Simulation summary

We ran PBE0-D3(BJ)//ωB97X-D3(BJ) on the gas-phase ion-pair formation e⁻ + GeHMeCl → GeMeCl⁺ + H⁻ + e⁻ (remark: not checked against measurements) and found that its thermodynamic threshold (T = 0 K) is 9.94 eV.

When the gas-phase dissociative ionization e⁻ + SiCl2(NMe2)2 → SiCl(NMe2)2 + Cl⁺ + 2 e⁻ is calculated with B2GP-PLYP-D3(BJ)//ωB97X-D3(BJ) (remark: not checked against measurements), the thermodynamic threshold (T = 0 K) is 17.76 eV.

When the gas-phase dissociative ionization e⁻ + MeNHNH2 → NH2NHCH2 + H⁺ + 2 e⁻ (parent molecule: methylhydrazine) is calculated with CCSD(T)//ωB97X-D3(BJ), the thermodynamic threshold (T = 0 K) is 17.54 eV.

We ran ωB97M-V//ωB97X-D3(BJ) on the gas-phase ion-pair formation e⁻ + WF6(NMe3) → WF5(NMe3)⁺ + F⁻ + e⁻ (remark: not checked against measurements) and found that its thermodynamic threshold (T = 0 K) is 8.26 eV.

When the gas-phase ion-pair formation e⁻ + LaMe2 → LaMe⁺ + CH3⁻ + e⁻ is calculated with r2SCAN-D4//ωB97X-D3(BJ) (remark: not checked against measurements), the thermodynamic threshold (T = 0 K) is 7.94 eV.

When the gas-phase dissociative ionization e⁻ + BH3(SMe2) → BH3 + Me2S⁺ + 2 e⁻ is calculated with B2GP-PLYP-D3(BJ)//ωB97X-D3(BJ) (remark: not checked against measurements), the thermodynamic threshold (T = 0 K) is 9.52 eV.

When dissociative electron ionisation of isolated IrI(CO)3 (products: IrI(CO)2, CO⁺, 2 e⁻) is calculated with r2SCAN-D4//ωB97X-D3(BJ) (remark: not checked against measurements), the thermodynamic threshold (T = 0 K) is 15.53 eV.

We ran PBE0-D3(BJ)//ωB97X-D3(BJ) on the reaction SiCl(OH)(g) + e⁻ → Si(OH)⁺(g) + Cl(g) + 2e⁻ (remark: not checked against measurements) and found that its thermodynamic threshold (T = 0 K) is 11.36 eV.

We ran PBE0-D3(BJ)//ωB97X-D3(BJ) on the gas-phase ion-pair formation e⁻ + HfMe(OMe) → Hf(OMe)⁺ + CH3⁻ + e⁻ (remark: not checked against measurements) and found that its thermodynamic threshold (T = 0 K) is 9.07 eV.

We ran ωB97M-V//ωB97X-D3(BJ) on the gas-phase dissociative ionization e⁻ + SeCl(OEt) → SeCl⁺ + OEt + 2 e⁻ (remark: not checked against measurements; a structure keeps a stray imaginary mode) and found that its thermodynamic threshold (T = 0 K) is 11.59 eV.

We ran r2SCAN-D4//ωB97X-D3(BJ) on dissociative electron ionisation of isolated SnCl(OH)3 (products: SnCl(OH)2, OH⁺, 2 e⁻) (remark: not checked against measurements) and found that its thermodynamic threshold (T = 0 K) is 16.49 eV.

When the gas-phase ion-pair formation e⁻ + Ca(allyl)2 → Ca(allyl)⁺ + allyl⁻ + e⁻ is calculated with CCSD(T)//ωB97X-D3(BJ) (remark: not checked against measurements), the thermodynamic threshold (T = 0 K) is 7.41 eV.

When the reaction CF2I2(g) + e⁻ → CFI2⁺(g) + F(g) + 2e⁻ is calculated with PBE0-D3(BJ)//ωB97X-D3(BJ), the thermodynamic threshold (T = 0 K) is 12.28 eV.

When the gas-phase electron-impact dissociative ionization GeN + e⁻ → N⁺ + Ge + 2e⁻ (parent molecule: germanium mononitride) is calculated with B2GP-PLYP-D3(BJ)//ωB97X-D3(BJ) (remark: not checked against measurements; spin-contaminated; an atom's spin-orbit lowering may be too small), the thermodynamic threshold (T = 0 K) is 17.82 eV.

When the gas-phase ion-pair formation e⁻ + CoCp(CO)(N2) → CoCp(N2)⁻ + CO⁺ + e⁻ is calculated with PBE0-D3(BJ)//ωB97X-D3(BJ) (remark: not checked against measurements; the double hybrid and the other functionals disagree; a ground state's spin is unsure), the thermodynamic threshold (T = 0 K) is 14.68 eV.

When the gas-phase dissociative ionization e⁻ + W(OMe)2 → W(OMe) + OCH3⁺ (rearranged) + 2 e⁻ is calculated with r2SCAN-D4//ωB97X-D3(BJ) (remark: not checked against measurements; a ground state's spin is unsure), the thermodynamic threshold (T = 0 K) is 12.46 eV.

We ran ωB97M-V//ωB97X-D3(BJ) on the gas-phase dissociative electron attachment e⁻ + AlCl2(OiPr) → AlCl2⁻ + OiPr (remark: not checked against measurements) and found that its thermodynamic threshold (T = 0 K) is 2.51 eV.

We ran ωB97M-V//ωB97X-D3(BJ) on the gas-phase dissociative electron attachment e⁻ + Mn(EtCp)2 → Mn(EtCp) + EtCp⁻ (remark: not checked against measurements; a ground state's spin is unsure) and found that its thermodynamic threshold (T = 0 K) is 1.47 eV.

We ran ωB97M-V//ωB97X-D3(BJ) on the gas-phase dissociative ionization e⁻ + Cu(nacnac)(NH3) → Cu(nacnac)⁺ + NH3 + 2 e⁻ (nacnac: N,N'-dimethyl-2,4-pentanediiminato) (remark: not checked against measurements) and found that its thermodynamic threshold (T = 0 K) is 7.38 eV.

When the gas-phase ion-pair formation e⁻ + WOF4(OMe2) → WF4(OMe2)⁺ + O⁻ + e⁻ is calculated with ωB97M-V//ωB97X-D3(BJ) (remark: not checked against measurements), the thermodynamic threshold (T = 0 K) is 12.94 eV.

We ran B2GP-PLYP-D3(BJ)//ωB97X-D3(BJ) on the gas-phase dissociative ionization e⁻ + InH(OEt) → In(OEt) + H⁺ + 2 e⁻ (remark: not checked against measurements) and found that its thermodynamic threshold (T = 0 K) is 14.31 eV.

When the gas-phase dissociative electron attachment e⁻ + CF3SO3H → SO2(OH) + CF3⁻ (parent molecule: trifluoromethanesulfonic acid) is calculated with ωB97M-V//ωB97X-D3(BJ) (remark: not checked against measurements), the thermodynamic threshold (T = 0 K) is 1.10 eV.

We ran r2SCAN-D4//ωB97X-D3(BJ) on the Cl-loss channel forming WF2Cl3⁻ in DEA to gaseous WF2Cl4 (remark: not checked against measurements) and found that its thermodynamic threshold (T = 0 K) is 0.02 eV.

When the gas-phase dissociative ionization e⁻ + InCpCl2 → InCl2 + Cp⁺ + 2 e⁻ is calculated with r2SCAN-D4//ωB97X-D3(BJ) (remark: not checked against measurements), the thermodynamic threshold (T = 0 K) is 10.25 eV.